Computed values

r2SCAN-L run on Ag3CaSrBaO6 (Cm, No. 8) finished: density of states N(E) averaged over approximately EF ± 0.4 eV = 0.177 states/eV per atom
GGA-PBEsol run on ZrWCoSi2 (I-4m2) finished: density of states N(E) averaged over approximately EF ± 0.4 eV = 0.868 states/eV per atom, spin polarisation in the vicinity of the Fermi level = -19.37 %, largest atomic spin magnetic moment = 0.861 Bohr magnetons
MS-B86bl run on SnZnCdSe4 (I-4, No. 82), neutral O interstitial defect (O_{i}), 35-atom cell finished: calculated largest Eg near the Fermi energy = 1.227 eV, calculated energy gap between occupied and unoccupied states = 1.227 eV
r²SCAN run on HfRhPtIn (I-4m2) finished: lattice constant a = 4.234 Å, c = 7.598 Å, density ρ = 14.42 g/cm³, mean distance to the closest neighbouring atom = 2.844 Å, shortest interatomic distance = 2.844 Å